Calculated properties

gaseous GeBr3I (name: tribromoiodogermane) was studied in ωB97X-D3(BJ), where its ZPE equals 0.106 eV, its lowest harmonic wavenumber ν̃_min equals 69 1/cm and its ω_max (harmonic) equals 352 1/cm.
a Pca2_1 HfO2 (101) slab in vacuum (8 cation layers) (polar axis c, with 3 H2O taken up on each face and 1 × (H⁺ taken off on the positive face and H⁺ added on the negative face) per 36 Å² cell) was studied in r2SCAN+rVV10 (remark: not checked against measurements), where its mean length of the bonds from OH to its 3 coordinating metal ions at the positive polar termination equals 2.24 angstrom and its mean Bader charge on OH bonded to 3 cations at the positive polar face equals -0.67 e.
Within r²SCAN, cubic SrTiO3 in Pm-3m, no. 221 (cubic perovskite structure, in tension along [110], other stresses relaxed) (remark: in r2SCAN the structure is unstable, or nearly so, even before it's strained; run without spin, though a magnetic state lies lower at the highest stress) is found to have a transverse strain along [001] at 45% tensile strain of -4.4 %, a transverse strain along [001] at 47.5% tensile strain of -4.4 % and a transverse strain along [001] at 50% tensile strain of -4.2 %.
Within harmonic transition-state theory on rev-vdW-DF2, loss of one O atom from adsorbed CO2 to the surface, forming CO* and O*, on Al-terminated Al3Ta(110) (remark: this method missed its lab check on barriers; the saddle has no imaginary mode on a rigid slab; a lower minimum than the products' lies just after the saddle) is found to have a log10 of the reverse rate coefficient in s⁻¹ per surface site at 300 °C, for unit coverages of the reacting species of 4.0.
Within rev-vdW-DF2, the (112) facet of tetragonal MoSi2, Si-terminated, with adsorbed CHC (1.24 nm² cell) (remark: not checked against measurements; the surface itself rearranges) is found to have an E_f per adsorbate at 0.8 nm⁻² (average, referenced to CH4(g) and H2(g)) of 2.40 eV, an E_f per adsorbate at 2.4 nm⁻² (average, referenced to CH4(g) and H2(g)) of 2.57 eV, an E_f per adsorbate at 4.8 nm⁻² (average, referenced to CH4(g) and H2(g)) of 2.90 eV, an E_f per adsorbate at 5.6 nm⁻² (average, referenced to CH4(g) and H2(g)) of 2.92 eV, an E_f per adsorbate at 7.3 nm⁻² (average, referenced to CH4(g) and H2(g)) of 3.04 eV and an E_f per adsorbate at 8.1 nm⁻² (average, referenced to CH4(g) and H2(g)) of 3.10 eV.
Within ωB97M-V/SMD//B3LYP-D4, the aqueous cleavage of the Si-O bond of Si(CH3)(OCH3)(CH2OC(O)(C(CH3)(=CH2)))-OCH3 by acid hydrolysis with H3O⁺ (3 further explicit waters, etchant at 1 mol/L, associative path) (remark: this method missed its lab check; probably too high, as the hydronium must stay beside the bond) is found to have a maximum Gibbs energy rise from the reactants or any minimum to a later transition state at 25 °C of 64.3 kJ/mol, a lg(k/s⁻¹) per bond from Eyring theory at 25 °C and c(etchant) = 1 mol/L of 1.5 and a per-bond log_10(k_TST/L mol⁻¹ s⁻¹) at 25 °C in the dilute limit of 1.5.
Within PBEsol, hexagonal KAu5 in P6/mmm, no. 191 (r2SCAN structure) is found to have a specific Sharvin conductance, (0001) plane of 0.487 ×10¹⁵ S/m², a specific Sharvin conductance, (10-10) plane of 0.367 ×10¹⁵ S/m², a specific Sharvin conductance, (11-20) plane of 0.374 ×10¹⁵ S/m² and a specific Sharvin conductance, (10-11) plane of 0.471 ×10¹⁵ S/m².
the vapor-phase elimination of atomic I from TaOI2 to give TaOI was studied in B2GP-PLYP-D3(BJ)//ωB97X-D3(BJ) (remark: not checked against measurements; includes a large, rough spin-orbit shift; a ground state's spin is unsure), where its ΔE_diss(0 K) equals 3.93 eV.
The reaction N-H* + HfCl4 → N-HfCl3* + HCl at a full inhibitor layer of butylamine (bound by BuNH2 → C4H11N*; 1.7 per nm²), less one molecule per cell, on amorphous Si3N4 surface with 4.3 NH2 nm⁻² and 4.3 NH nm⁻² (1.16 nm² cell, gas at 10 Pa) was studied in transition-state theory on ωB97M-V//r2SCAN+rVV10 (remark: not checked against measurements; from a constrained structure, not a true saddle; its edge-sharing tetrahedra may be unusually reactive; one patch of a glass that a learned potential made; the products lie above the transition state; the slab has a lower form; with estimated vibrations), where its Arrhenius Ea of the reaction from the adsorbed state at 250 °C equals 1.13 eV, its log10 of the surface reaction rate constant relative to the adsorbed state, k in s⁻¹, T = 250 °C equals 2.2 and its log10 of the reactive sticking coefficient at 250 °C equals 0.0.
Within scalar-relativistic Hartree-Fock, an isolated pair of neutral Tc and Ru atoms (lowest electronic state found, spin-unrestricted) (remark: unlike r2SCAN's) is found to have a net unpaired electron count at an internuclear distance of 0.4 Å of 3, a net unpaired electron count at an internuclear distance of 0.45 Å of 3, a net unpaired electron count at an internuclear distance of 0.8 Å of 5, a net unpaired electron count at an internuclear distance of 0.9 Å of 5, a net unpaired electron count at an internuclear distance of 1.1 Å of 5 and a net unpaired electron count at an internuclear distance of 1.2 Å of 5.
Within detailed balance with unit sticking on rev-vdW-DF2, the AlF3/Ru(0001) adsorption system (remark: this method missed its lab check on binding energies) is found to have a log10 of the desorption rate constant in s⁻¹ at 200 °C of 0.6, a log10 of the desorption rate constant in s⁻¹ at 300 °C of 3.3 and a log10 of the desorption rate constant in s⁻¹ at 400 °C of 5.1.
Within PBEsol (partly with r2SCAN force constants) + T-matrix and Boltzmann transport, Si on the Ge site in rutile GeO2 in P42/mnm, no. 136 (neutral, averaged over directions) (remark: the same calculation in r2SCAN missed its lab check) is found to have a defect density threshold for 10% suppression of κph at room temperature of 1.4e+20 cm^-3.
polar orthorhombic (Pca21) Hf0.5Zr0.5O2 with Y on 6.25% of the cation sites and compensating vacancies on 1.56% of the O sites (stress-free, one quasi-random Hf15Zr15Y2O63 cell) was studied in HSE06 (remark: not checked against measurements), where its average high-frequency dielectric constant ε∞ equals 4.48.
An O atom (bonded to 3 Ga; 2.66 Å from the defect) (the lower in coupling of 2 such) at an O vacancy holding one H (charge +1; as H on metal; the missing O was bonded to 3 Ga; nearest metals Ga at 1.7 Å, Ga at 1.9 Å, Ga at 2.5 Å, Ga at 3.1 Å and Ga at 3.5 Å) in non-crystalline Ga2O3 was studied in LAK on r2SCAN geometries (remark: such values missed their lab check; a learned potential made the glass), where its ¹⁷O NMR quadrupolar coupling parameter C_Q equals 3.37 MHz.
P in fcc Cu (at the Σ5 (001) twist GB) (substituting for Cu, 3.13 solute atoms per nm²) was studied in r²SCAN (remark: the solute changed the boundary's structure), where its min. P-Cu interatomic distance, d_min equals 2.29 angstrom, its QTAIM (Bader) atomic charge of the P solute equals -0.59 e and its dilation normal to the GB plane relative to the clean GB equals -0.01 angstrom.
the aqueous hydrolysis of the Si-N bond of Si(NHSiH3)2(OH)-NHSiH3 (Si3N4 cluster model) assisted by ethylenediamine (EDA) (3 further explicit waters, etchant at 1 mol/L, associative path) was studied in ωB97M-V/SMD//B3LYP-D4 (remark: this method missed its lab check), where its electronic energy ΔE of the prereaction complex referenced to the free reactants equals -53.0 kJ/mol, its Eel(TS1, Si-O formation) − Eel(separated reactants) equals -14.5 kJ/mol, its first-intermediate (adduct) electronic energy relative to the free reactants equals -21.3 kJ/mol, its electronic energy of the second transition state (hydrogen transfer) with respect to the isolated reactants equals -20.5 kJ/mol, its INT2 (adduct) electronic energy relative to infinitely separated reactants equals -41.8 kJ/mol and its electronic energy of the third saddle point (H transfer) relative to the separated-reactant limit equals -10.7 kJ/mol.
An O atom (bonded to 2 Ga and 1 Zn at 1.80 to 2.02 Å) in non-crystalline Ga-Zn oxide of metal composition Ga:Zn = 2:1 (defect-free, quenched sample 2) was studied in r2SCAN with semicore states (remark: such values missed their lab check; a learned potential made the glass), where its ¹⁷O NMR quadrupolar coupling parameter C_Q equals -4.85 MHz.
Within transition-state theory with Eckart tunneling on ωB97M-V//ωB97X-D3(BJ), the gas-phase protolysis MoH2Cp2 + HI → MoH2CpI + CpH (remark: this method missed its lab check on rates) is found to have a log10(k∞/k_coll) at 100 °C of -17.5, a log10(k∞/k_coll) at 200 °C of -14.6, a log10(k∞/k_coll) at 300 °C of -12.8 and a log10(k∞/k_coll) at 400 °C of -11.5.
the gas-phase dissociative ionization e⁻ + Ta(O)Me3 → TaMe3⁺ + O + 2 e⁻ was studied in B2GP-PLYP-D3(BJ)//ωB97X-D3(BJ) (remark: not checked against measurements), where its reaction threshold energy from thermochemistry at 0 K equals 14.96 eV.
The removal of one surface atom as ZnF2(g) on rearranged fluorinated (10-10)-oriented wurtzite ZnO surface with F, after adsorption of 6.0 × 10¹⁴ HF molecules/cm² (1.34 nm² cell) was studied in HSE06//r2SCAN+rVV10 (remark: not checked against measurements; a rebuilt layer, which a real surface needn't reach; an upper bound), where its E_rem, lowest value among the sites found, any ligands sourced from the surface equals 2.77 eV.
Within r²SCAN, cubic TiN in Fm-3m, no. 225 (under a constant hydrostatic pressure of 4 GPa, in tension along [111], other stresses relaxed, stress and strain counted from the hydrostatic state) (remark: past the first instability in r2SCAN) is found to have a minimum eigenvalue of the acoustic tensor at 17.5% tensile strain of 37.0 GPa, a minimum eigenvalue of the acoustic tensor at 20% tensile strain of 6.9 GPa, a minimum eigenvalue of the acoustic tensor at 22.5% tensile strain of -24.3 GPa, a minimum eigenvalue of the acoustic tensor at 25% tensile strain of -53.7 GPa and a minimum eigenvalue of the acoustic tensor at 37.5% tensile strain of -148.4 GPa.
Within r²SCAN, an In atom (bonded to 6 O; 3.41 Å from the defect) at interstitial H (charge +1; as a hydroxyl; nearest metals In at 2.6 Å, Ga at 2.6 Å, In at 2.8 Å, In at 3.1 Å and In at 3.1 Å) in amorphous In-Ga-Zn oxide (In:Ga:Zn = 3:2:1) (remark: such values missed their lab check, which had only other elements; a learned potential made the glass; includes a lasting rearrangement of the glass; the sign means little, as η is near 1) is found to have a C_Q (e²qQ/h) of ¹¹⁵In of -162 MHz and a quadrupole asymmetry parameter η of 0.94.
Vacancy-assisted Ti migration in cubic Rh in Fm-3m, no. 225 (on Rh's site, paired with a vacancy of Rh) was studied in optB86b-vdW on r2SCAN geometries (remark: not checked against measurements), where its barrier to long-range 3D migration equals 1.83 eV, its highest saddle-point energy for solute jumps, relative to the most stable solute–vacancy pair equals 1.08 eV and its solute–vacancy binding enthalpy at 0 K (positive when the pair is bound) equals -0.03 eV.
the 180° domain wall on (010) in polar orthorhombic (Pca21) ZrO2 (with the tetragonal pattern reversed and the polar layers shifted by half a cell, strained across the polar axis by 0% along a and +1.5% along b) was studied in HSE06 on r2SCAN+rVV10 geometries (remark: not checked against measurements), where its theoretical Eg (of a single domain, on the supercell's k-mesh) equals 5.52 eV, its theoretical Eg (with the walls, on the supercell's k-mesh) equals 4.97 eV, its valence band maximum relative to that of a single domain equals 0.35 eV and its conduction band minimum relative to that of a single domain equals -0.20 eV.
W on the Hf site adjacent to an O interstitial in monoclinic HfZrO4 in Pc, no. 7 (polar orthorhombic phase, Hf and Zr in alternate (001) planes, charge +2, on the O site with 2 Zr at 2.04 to 2.16 Å and 1 Hf at 2.13 Å, atom: W with 7 O at 1.86 to 2.14 Å, part of the defect) was studied in HSE06 ΔSCF on r2SCAN geometries (remark: such values missed their lab check, which had only other elements), where its ΔEB(W 4f) relative to W_Hf (q = +2) equals -0.08 eV.
Within BEEF-vdW on rescaled rev-vdW-DF2 geometries, substitutional Hf at the Ti site 1.3 Å below the Al-terminated Al3Ti(110) surface (remark: the same calculation in rev-vdW-DF2 missed its lab check on pure metals) is found to have a substitution energy E_sub (Hf on the Ti site, elemental solid reference states) of 0.14 eV.
An O atom (in C5H3F6O2; bonded to C, and to Si of the surface; accepting an H bond from O) of reacted hexafluoroacetylacetone (enol) (turned into C5H3F6O2 (with H from the slab, on Si)) on silicon (100) surface in the 2×1 reconstruction with one hydrogen atom bonded to each dimer atom (coverage 0.85 per nm²) was studied in HSE06 ΔSCF on r2SCAN+rVV10 geometries (remark: its lab check passed, but had no case like this; other products may be lower), where its O 1s XPS binding energy referred to the vacuum level of the surface before adsorption and calibrated to a single measured peak equals 537.02 eV.
Within harmonic transition-state theory on rev-vdW-DF2, the reaction Al(N(CH3)2)2(EtCp)* → Al(N(CH3)2)(EtCp)* + N(CH3)2* on Al/Ir-terminated IrAl(110) (remark: this method missed its lab check on barriers) is found to have a log10 of the forward rate constant in s⁻¹ at 200 °C of 1.9, a log10 of the forward rate constant in s⁻¹ at 300 °C of 3.9, a log10 of the forward rate constant in s⁻¹ at 400 °C of 5.3, a log10 of the reverse rate coefficient in s⁻¹ per surface site at 300 °C, for unit coverages of the reacting species of 3.0 and a log10 of the probability of reaction per surface impingement from the gas at 300 °C of 0.0.
Within RPBE//rev-vdW-DF2, SiF(ads) on Mo(110) (1.12 nm² cell) (remark: at best metastable in rev-vdW-DF2) is found to have an average formation energy per adsorbate at a coverage of 14.3 nm⁻², relative to gas-phase HF, SiH4 and H2 of -1.35 eV.
the bond-breaking step that turns adsorbed CoH(PF3)2 into adsorbed Co(PF3)2 plus hydrogen adatom on Co/Si-terminated CoSi(100) was studied in rev-vdW-DF2 (remark: this method missed its lab check), where its activation energy from the adsorbed reactant equals 0.44 eV.
Within r2SCAN-D4/SMD//B3LYP-D4 with 12 explicit outer waters, the complex formation equilibrium [Co(H2O)6]³⁺ + C2H6O7P2²⁻ ⇄ [Co(C2H6O7P2)(H2O)4]⁺ + 2 H2O in aqueous medium (ligand, in any protonation state: 1-hydroxyethane-1,1-diphosphonate) (remark: the same calculation in ωB97M-V/SMD missed its lab check; the method's mean absolute error on like measurements is 1.9 log units) is found to have a common logarithm of the equilibrium binding constant at 25 °C of 8.5.
Within a collision-limit estimate on CCSD(T)//PBE0-D3(BJ), the gas-phase reaction Ge(tBu)Cl3 → GeCl3 + tBu (remark: not checked against measurements) is found to have a log10 k∞ (s⁻¹), upper bound, 200 °C of -14.7, a log10 k∞ (s⁻¹), upper bound, 300 °C of -8.5 and a log10 k∞ (s⁻¹), upper bound, 400 °C of -4.2.